First-principles data

When a neutral boron vacancy in B2 Ge1 Mg1 O6 (R3̄) (40 atoms per supercell, pure elements as reference) is calculated with DFT (PBEsol), the E_f is 10.6 eV.
We ran DFT (r2SCAN) on ScNi8P2 (C2/m) and found that its separation of the closest pair of atoms is 2.129 Å.
We ran DFT (r2SCAN) on the (100) surface of LaCoN3 (P-1) (16.2 Å film) and found that its ionization potential is 2.8 eV.
When a (110) slab of Hg1 Li1 Te2 Tl1 (C2/m) (8.6 Å thick layer) is calculated with hybrid DFT (HSE06), the surface formation energy is 0.2 J/m2.
When a neutral O vacancy (next to 1 Sn) in La6SnO12 (R-3) (38-atom cell, from the pure elements) is calculated with N12 (remark: doubtful: it includes the strain energy of another functional's geometry), the E_f is -0.5 eV.
We ran HSE03 on In2 Li1 Sr3 (P2/m) and found that its theoretical E_gap is 0.0 eV.
We ran HISS on Ti2In (I4/mmm) and found that its atomic volume is 18 Å³/atom.
We ran DFT (PBEsol) on gadolinium incorporated on the lanthanum sublattice in fergusonite LaNbO₄ (C2/c) (sublattice concentration 1/4) and found that its total spin moment m_s of the cell is 7 Bohr magnetons and its maximum local spin moment is 6.822 Bohr magnetons.
We ran DFT (r2SCAN) on a neutral zirconium vacancy (site 2 of 4) in C1 N7 Zr8 (P4/mmm) (cell size N_atoms = 32) and found that its N(E) within ~0.4 eV of E_F is 0.259 states/eV per atom.
We ran DD-r2SCANH on Al1 In1 Se3 (Cc) and found that its theoretical E_gap is 2.5 eV.
We ran DFT (r2SCAN) on carbon incorporated on the nitrogen sublattice (site 3 of 4) in In1 N4 Sc3 (Cmmm) (sublattice concentration 1/16) (remark: doubtful: the moment doesn't fit the electron count, so bands are partly filled on this k-mesh) and found that its total spin moment m_s of the cell is 0.630 Bohr magnetons and its maximum local spin moment is 0.277 Bohr magnetons.
We ran HISS on a (11-20) film of KCuCl2 (about 10 Å thick (on the ordered crystal's own axes)) and found that its CBM depth below vacuum is 1.6 eV.
We ran DD-PBE0 on Pb substituting for Ga in GaAl2B2As5 (R3m) (1 in 4) (remark: doubtful) and found that its total spin moment m_s of the cell is 0.000 Bohr magnetons and its maximum local spin moment is 0.000 Bohr magnetons.
When the (110) surface of HfAs (Cmcm) (10.0 Å film) is calculated with HSE12s, the electron work function is 4.4 eV.
We ran hybrid DFT (HSE06) on a neutral As-on-B antisite (site 1 of 5) in Ga3B5N4As4 (Cm) (32-atom cell) and found that its N(E) within ~0.4 eV of E_F is 0.062 states/eV per atom.
When Ge6 Nb2 W1 (C222) is calculated with PET-OMAD-S (machine-learned potential), the Debye temperature from elastic constants is 439.2 K.
We ran rVV10 on F6 Pd1 Ta1 (C2/m) and found that its bulk modulus is 24 GPa.
When a (010) slab of As1 Ba2 N1 Zn1 (P2₁/m) (8.3 Å thick layer) is calculated with hybrid DFT (HSE06), the theoretical E_g (direct) is 1.353 eV.
When indium incorporated on the cadmium sublattice (site 2 of 5) in Cd5 S3 Te3 Zn1 (Cm) (sublattice concentration 1/15) is calculated with hybrid DFT (HSE06) (remark: doubtful), the ΔE_sub is 1.2 eV.
When sulfur incorporated on the oxygen sublattice (site 2 of 3) in O5 Ru2 (C2/c) (sublattice concentration 1/20) is calculated with BLYP (remark: doubtful: it includes the strain energy of another functional's geometry), the ΔE_sub is 1.6 eV.
When CoNi3Cu4 (R3m) is calculated with MACE-MPA-0 (machine-learned potential), the C44 is 57.70 GPa, the isotropic Poisson ratio (VRH) is 0.310, the polycrystalline P-wave velocity is 5.401 km s⁻¹, the polycrystalline transverse sound velocity is 2.834 km s⁻¹ and the Debye temperature from elastic constants is 419.6 K.
When lead incorporated on the tin sublattice in As1 Be2 P3 Sn2 (C2) (sublattice concentration 1/12) is calculated with hybrid DFT (HSE06), the theoretical max. energy gap near E_F is 1.350 eV and the theoretical ε(lowest unoccupied) − ε(highest occupied) is 1.350 eV.
We ran BEEF-vdW on a (101) slab of Al1 Ru3 Ta2 (P4/mmm) (11.8 Å thick layer) and found that its N(E) within ~0.2 eV of E_F is 0.611 states/eV per atom.
When Al1 Ru1 Ta1 V1 (F4̄3m) is calculated with PET-OMat-S (machine-learned potential), the modulus of rigidity (Hill average) is 94.68 GPa, the polycrystalline Young's modulus (Hill) is 244.0 GPa, the C11 is 293.8 GPa, the C12 is 141.3 GPa, the C44 is 109.4 GPa and the isotropic Poisson ratio (VRH) is 0.288.
When a (010) slab of Sb5 Sc6 Se1 (C2/m) (12.2 Å thick layer) is calculated with hybrid DFT (HSE06) (remark: doubtful: it includes the strain energy of another functional's geometry), the surface formation energy is 1.1 J/m2.
We ran DFT (r2SCAN) on lead incorporated on the arsenic sublattice in As1 Hf1 P1 Ti1 (P3̄m1) (sublattice concentration 1/8) and found that its cell length a is 3.657 Å, its cell length c is 12.29 Å, its average distance from the dopant site to its 6 nearest neighbors is 2.837 Å and its relative change in volume per atom is 1.642 %.
When cobalt incorporated on the germanium sublattice in L12 Ni₃Ge (sublattice concentration 1/8) is calculated with DFT (PBEsol), the ΔE_sub is 2.0 eV.
When the (110) surface of Au2Ag12In5 (C2/m) (13.3 Å film) is calculated with DFT (PBEsol), the surface formation energy is 0.9 J/m2.
When zinc incorporated on the aluminum sublattice (next to 12 Al) in Ag1 Al4 Cu2 (R3̄m) (sublattice concentration 1/16) is calculated with PET-OMat-S (machine-learned potential), the ΔE_sub is 0.1 eV.
We ran hybrid DFT (HSE06) on a (100) slab of Ge3 Sn1 (P2/m) (hydrogen-terminated film, 13.6 Å thick) (remark: doubtful: a label or description may not fit the structure that was computed) and found that its theoretical E_g (direct) is 0.467 eV.
We ran DFT (r2SCAN) on the (010) surface of Ba2SrAg (Pnma) (5.5 Å film) and found that its N(E) within ~0.2 eV of E_F is 1.179 states/eV per atom.
We ran PET-MAD-S 1.6 (machine-learned potential) on Sn1 Te4 Y2 (C2/m) and found that its formation enthalpy is -1.3 eV/atom.